Computed values

Compound; Space group; System; Theory; Surface energy σ [J/m²]
ZrIn; P4/mmm; (101) surface; r2SCAN; 1.3
orthorhombic barium plumbate; -; (101) face; r2SCAN; 0.9
L21 AlZrCu2; -; (211) face; r2SCAN; 1.9
YAlSi; I41md; (105) surface; r2SCAN+rVV10; 1.3
Y4SeS2; R-3m; (0001) surface; r2SCAN; 1.0
α-TeO2; P41212; (100) surface; r2SCAN+U+rVV10; 0.7
Nb2Ti3Ge3; P63/mcm; (10-10) face; r2SCAN; 2.0
Ti5Se4; I4/m; (110) face; r2SCAN; 0.5